Simulation summary

We ran DFT (r2SCAN) on TcRuOs7C [No. 156] and found that its net magnetic moment μ is 0.00 Bohr magnetons per atom.
When In4Sn [No. 156] is calculated with r²SCAN+rVV10, the width of the spectral range with hyperbolic behavior is 0.00 eV, the C* is 0.00, the CIELAB lightness is 96, the CIELAB red–green component is 0.00, the CIELAB yellow-blue coordinate b* is 0.00 and the minimum plasma frequency over polarization directions is 8.79 eV.
We ran DFT (r2SCAN) on HfAuSn [No. 186] and found that its calculated bandgap is 0.00 eV.
When RbZrSe2 [No. 166] is calculated with r²SCAN+rVV10, the current spin polarization P (majority minus minority) is 0.0 %, the square root of the Fermi-surface average of v_F² is 5.10 10⁵ m/s, the smallest principal plasma frequency is 1.03 eV, the electron mean free path–resistivity product λρ_0 is 22.0 10⁻¹⁶ Ω m², the ρλ along the best axis is 15.2 10⁻¹⁶ Ω m² and the worst-axis ρλ product is 228.4 10⁻¹⁶ Ω m².